Calculated properties

## NH2O⁻-induced Si–C bond scission in Si(OSiH3)3–CH3 (low-k OSG cluster model) in aqueous solution, associative attack at 1 molar etchant, with 3 more water molecules included explicitly
B3LYP-D4/C-PCM results
remark: this method missed its lab check; B3LYP-D4 and ωB97M-V disagree, so the saddle may be misplaced
Gibbs energy rise at 25 °C (between the two points that set ωB97M-V's barrier): 159.6 kJ/mol

## the aqueous oxidation of the Si-Ge bond of Si(OSiH3)2(GeH3)-GeH3 (a cluster model of SiGe under its native oxide) by H2O2, 3 further explicit waters, etchant at 1 mol/L, multistep oxidation
B3LYP-D4/C-PCM results
remark: this method missed its lab check; ωB97M-V's barriers for Ge and SiGe are far above those from measured etch rates
Gibbs energy rise at 25 °C (between the two points that set ωB97M-V's barrier): 94.7 kJ/mol

## the aqueous cleavage of the Sb-O bond of Sb(OH)2-OSb(OH)2 (a cluster model of the native oxide of a III-V compound of Sb) by HF with H3O⁺, 3 further explicit waters, etchant at 1 mol/L, its parts already together, associative path
B3LYP-D4/C-PCM results
remark: this method missed its lab check; rough, as its top isn't a saddle
Gibbs energy rise at 25 °C (between the two points that set ωB97M-V's barrier): -5.0 kJ/mol

## aqueous cleavage of the Si-B bond of SiH2(OH)-BH3⁻ (a cluster model of boron-doped silicon) by water, pure water, 3 explicit water molecules added, direct reaction, no adduct formed
B3LYP-D4/C-PCM results
remark: this method missed its lab check
Gibbs energy rise at 25 °C (between the two points that set ωB97M-V's barrier): 123.6 kJ/mol

## aqueous-phase scission of the silicon–oxygen bond in Si(OH)2F-OSiH3 (a molecular model for SiO2) by HF, no further explicit waters, etchant at 1 mol/L, associative path
B3LYP-D4/C-PCM results
remark: this method missed its lab check
Gibbs energy rise at 25 °C (between the two points that set ωB97M-V's barrier): 107.4 kJ/mol

## aqueous reaction in which H2O2 oxidizes SiHF2-H at its Si–H bond, explicit solvation by 3 extra waters, 1 molar etchant, oxidation in more than one elementary step
B3LYP-D4/C-PCM results
remark: this method missed its lab check
Gibbs energy rise at 25 °C (between the two points that set ωB97M-V's barrier): 70.8 kJ/mol

## Si–H bond rupture in aqueous medium with F⁻ as the etching species (SiGe represented by the cluster Si(GeH3)2F–H), associative attack at 1 molar etchant, with 3 more water molecules included explicitly
B3LYP-D4/C-PCM results
remark: this method missed its lab check
Gibbs energy rise at 25 °C (between the two points that set ωB97M-V's barrier): 107.1 kJ/mol

## the aqueous cleavage of the Si-N bond of Si(OH)3-N(SiH3)2 (a cluster model of silicon nitride) by F⁻ with NH4⁺, 3 further explicit waters, etchant at 1 mol/L, its parts already together, associative path
B3LYP-D4/C-PCM results
remark: this method missed its lab check; ωB97M-V's Si-N barriers are far below those from measured etch rates
Gibbs energy rise at 25 °C (between the two points that set ωB97M-V's barrier): 72.6 kJ/mol

## breaking of the Sn-O bond in a cluster model of SnO2, Sn(OH)2F-OSn(OH)3, on reaction with OH⁻ in the aqueous phase, hydrolysis reaction, 3 additional explicit waters, etchant concentration 1 mol/L
B3LYP-D4/C-PCM results
remark: this method missed its lab check; the metal has fewer neighbors than in many solids, so may react far more easily than its film; the metal may hold too few waters; ωB97M-V's barriers on metals are below measured ones; forms with a further bridge, which can be much lower, were left out
Gibbs energy rise at 25 °C (between the two points that set ωB97M-V's barrier): 46.6 kJ/mol

## aqueous cleavage of the Ge-Si bond of Ge(OSiH3)3-SiH3 (a cluster model of SiGe under its native oxide) by water, pure water, 3 explicit water molecules added, direct reaction, no adduct formed
B3LYP-D4/C-PCM results
remark: this method missed its lab check; ωB97M-V's barriers for Ge and SiGe are far above those from measured etch rates
Gibbs energy rise at 25 °C (between the two points that set ωB97M-V's barrier): 196.0 kJ/mol

## breaking of the Si-N bond in a cluster model of SiCN, Si(CH3)2(NH2)-NHSiH3, on reaction with OH⁻ in the aqueous phase, associative attack at 1 molar etchant, with 3 more water molecules included explicitly
B3LYP-D4/C-PCM results
remark: this method missed its lab check; ωB97M-V's Si-N barriers are far below those from measured etch rates
Gibbs energy rise at 25 °C (between the two points that set ωB97M-V's barrier): 100.4 kJ/mol

## the aqueous cleavage of the Si-N bond of Si(OH)3-NHBH2 (a cluster model of SiBN) by H3PO4, 3 further explicit waters, etchant at 1 mol/L, direct path with no adduct
B3LYP-D4/C-PCM results
remark: this method missed its lab check; ωB97M-V's Si-N barriers are far below those from measured etch rates
Gibbs energy rise at 25 °C (between the two points that set ωB97M-V's barrier): 102.4 kJ/mol

## silicon–fluorine bond scission in Si(OH)F2-F on reaction with OH⁻ under aqueous conditions, associative attack at 1 molar etchant, with 3 more water molecules included explicitly
B3LYP-D4/C-PCM results
remark: this method missed its lab check
Gibbs energy rise at 25 °C (between the two points that set ωB97M-V's barrier): 51.5 kJ/mol

## aqueous cleavage of the Sn-O bond of Sn(OH)3-OSi(OH)3 (a cluster model of a silicate of Sn) by water, hydrolyzed in pure water, 3 more waters included explicitly
B3LYP-D4/C-PCM results
remark: this method missed its lab check; rough, as its top isn't a saddle; the metal has fewer neighbors than in many solids, so may react far more easily than its film; the metal may hold too few waters; ωB97M-V's barriers on metals are below measured ones; forms with a further bridge, which can be much lower, were left out
Gibbs energy rise at 25 °C (between the two points that set ωB97M-V's barrier): 38.6 kJ/mol

## reaction Si(SiH3)F2-SiH3 + HCl (Si-Si cleavage, aqueous, Si cluster model), associative reaction path, 1 M etchant as a preformed complex, 3 added explicit waters
B3LYP-D4/C-PCM results
remark: this method missed its lab check
Gibbs energy rise at 25 °C (between the two points that set ωB97M-V's barrier): 135.2 kJ/mol

## reaction of water with Si(SiH3)3-F (a cluster model for silicon previously etched with a halogen) that breaks the Si-F bond in aqueous solution, model with 6 extra explicit waters, reacting associatively in pure water
B3LYP-D4/C-PCM results
remark: this method missed its lab check
Gibbs energy rise at 25 °C (between the two points that set ωB97M-V's barrier): 68.2 kJ/mol

## aqueous cleavage of the Si-H bond of SiH(SiH3)2-H (a cluster model of silicon) by F⁻ with NH4⁺, associative reaction path, 1 M etchant as a preformed complex, 3 added explicit waters
B3LYP-D4/C-PCM results
remark: this method missed its lab check
Gibbs energy rise at 25 °C (between the two points that set ωB97M-V's barrier): 113.2 kJ/mol

## acetic acid-induced W–O scission in WO2(OH)-OWO2OH (a cluster mimicking WO3) in aqueous medium, microsolvated by 3 extra waters, 1 mol/L etchant, metal binds the entering ligand first
B3LYP-D4/C-PCM results
remark: this method missed its lab check; rough, as its top isn't a saddle; the metal has fewer neighbors than in many solids, so may react far more easily than its film; the metal may hold too few waters; ωB97M-V's barriers on metals are below measured ones; forms with a further bridge, which can be much lower, were left out
Gibbs energy rise at 25 °C (between the two points that set ωB97M-V's barrier): 51.1 kJ/mol

## aqueous-phase scission of the aluminum–nitrogen bond in Al(OH)2(H2O)-NHAl(OH)2(H2O) (a molecular model for AlN) by HBr, adduct-free direct pathway, 1 M etchant as a preformed complex, 3 added explicit waters
B3LYP-D4/C-PCM results
remark: this method missed its lab check; the metal has fewer neighbors than in many solids, so may react far more easily than its film; the metal may hold too few waters; ωB97M-V's barriers on metals are below measured ones; forms with a further bridge, which can be much lower, were left out
Gibbs energy rise at 25 °C (between the two points that set ωB97M-V's barrier): 69.1 kJ/mol

## aqueous-phase scission of the silicon–oxygen bond in Si(OSiH3)3-OSiH3 (a molecular model for SiO2) by H3PO4, associative attack at 1 molar etchant, with 3 more water molecules included explicitly
B3LYP-D4/C-PCM results
remark: this method missed its lab check
Gibbs energy rise at 25 °C (between the two points that set ωB97M-V's barrier): 74.8 kJ/mol

## aqueous In–P hydrolysis (cluster: In(OH)2(H2O)-PH2, model for: InP, reagent: H2O, assisting species: NH3), hydrolysis reaction, 3 additional explicit waters, etchant concentration 1 mol/L
B3LYP-D4/C-PCM results
remark: this method missed its lab check; the metal has fewer neighbors than in many solids, so may react far more easily than its film; the metal may hold too few waters; ωB97M-V's barriers on metals are below measured ones
Gibbs energy rise at 25 °C (between the two points that set ωB97M-V's barrier): 105.2 kJ/mol

## Ge–Si oxidation reaction between HO2⁻ and the GeH2(SiH3)–SiH3 molecular cluster model of SiGe in aqueous solution, 1 further explicit water, etchant at 1 mol/L, multistep oxidation
B3LYP-D4/C-PCM results
remark: this method missed its lab check; with so few waters the separated reactants lie too high, so the etchant seems too reactive; ωB97M-V's barriers for Ge and SiGe are far above those from measured etch rates
Gibbs energy rise at 25 °C (between the two points that set ωB97M-V's barrier): 20.0 kJ/mol

## Si–F bond scission by OH⁻(aq) in the Si(SiH3)3–F cluster representing a halogen-etched Si surface, associative attack at 1 molar etchant, with 2 more water molecules included explicitly
B3LYP-D4/C-PCM results
remark: this method missed its lab check; rough, as its top isn't a saddle
Gibbs energy rise at 25 °C (between the two points that set ωB97M-V's barrier): 34.4 kJ/mol

## wet-etch step in which OH⁻(aq) cleaves the Zn-O bond of Zn(OH)(H2O)2-OZn(OH)(H2O)2 (a cluster standing in for IGZO, ITO or another oxide of In, Ga, Zn or Sn), hydrolysis reaction, 3 additional explicit waters, etchant concentration 1 mol/L
B3LYP-D4/C-PCM results
remark: this method missed its lab check; the metal has fewer neighbors than in many solids, so may react far more easily than its film; the metal may hold too few waters; ωB97M-V's barriers on metals are below measured ones; forms with a further bridge, which can be much lower, were left out
Gibbs energy rise at 25 °C (between the two points that set ωB97M-V's barrier): 46.6 kJ/mol

## aqueous-phase scission of the aluminum–oxygen bond in AlF2(H2O)-OAl(OH)2(H2O) (a molecular model for Al2O3) by HF, microsolvated by 3 extra waters, 1 mol/L etchant, metal binds the entering ligand first
B3LYP-D4/C-PCM results
remark: this method missed its lab check; the metal has fewer neighbors than in many solids, so may react far more easily than its film; the metal may hold too few waters; ωB97M-V's barriers on metals are below measured ones; forms with a further bridge, which can be much lower, were left out
Gibbs energy rise at 25 °C (between the two points that set ωB97M-V's barrier): 40.9 kJ/mol

## the aqueous cleavage of the Si-O bond of Si(C3H7)(OH)2-OSiH3 (a cluster model of a low-k film or a silane's monolayer) by HF with H3O⁺, 3 further explicit waters, etchant at 1 mol/L, its parts already together, associative path
B3LYP-D4/C-PCM results
remark: this method missed its lab check
Gibbs energy rise at 25 °C (between the two points that set ωB97M-V's barrier): 70.9 kJ/mol

## neutral Si–N hydrolysis of Si(NH2)2F-NHSiH3 (Si3N4 cluster model) in water, model with 3 extra explicit waters, reacting associatively in pure water
B3LYP-D4/C-PCM results
remark: this method missed its lab check; ωB97M-V's Si-N barriers are far below those from measured etch rates
Gibbs energy rise at 25 °C (between the two points that set ωB97M-V's barrier): 63.0 kJ/mol

## breaking of the B-O bond in a cluster model of B2O3, B(OH)2-OB(OH)2, on reaction with HF2⁻ in the aqueous phase, associative attack at 1 molar etchant, with 3 more water molecules included explicitly
B3LYP-D4/C-PCM results
remark: this method missed its lab check
Gibbs energy rise at 25 °C (between the two points that set ωB97M-V's barrier): 46.4 kJ/mol

## Ge–H bond cleavage in the germanium cluster model GeH(GeH3)F-H by OH⁻ in aqueous solution, associative attack at 1 molar etchant, with 3 more water molecules included explicitly
B3LYP-D4/C-PCM results
remark: this method missed its lab check; rough, as its top isn't a saddle; ωB97M-V's barriers for Ge and SiGe are far above those from measured etch rates
Gibbs energy rise at 25 °C (between the two points that set ωB97M-V's barrier): 104.6 kJ/mol

## aqueous-phase scission of the indium–nitrogen bond in In(OH)F(H2O)-NHIn(OH)2(H2O) (a molecular model for InN) by HF, microsolvated by 3 extra waters, 1 mol/L etchant, metal binds the entering ligand first
B3LYP-D4/C-PCM results
remark: this method missed its lab check; the metal has fewer neighbors than in many solids, so may react far more easily than its film; the metal may hold too few waters; ωB97M-V's barriers on metals are below measured ones; forms with a further bridge, which can be much lower, were left out
Gibbs energy rise at 25 °C (between the two points that set ωB97M-V's barrier): 65.6 kJ/mol

## Si–C bond scission in SiF3-CH3, a molecular model of low-k organosilicate glass, via acidic hydrolysis with H3O⁺ in water, associative attack at 1 molar etchant, with 2 more water molecules included explicitly
B3LYP-D4/C-PCM results
remark: this method missed its lab check; probably too high, as the hydronium must stay beside the bond
Gibbs energy rise at 25 °C (between the two points that set ωB97M-V's barrier): 194.0 kJ/mol

## Si–N bond cleavage by aqueous HF2⁻ in the silicon nitride cluster model Si(NHSiH3)(OH)2-NHSiH3, associative attack at 1 molar etchant, with 3 more water molecules included explicitly
B3LYP-D4/C-PCM results
remark: this method missed its lab check; ωB97M-V's Si-N barriers are far below those from measured etch rates
Gibbs energy rise at 25 °C (between the two points that set ωB97M-V's barrier): 58.8 kJ/mol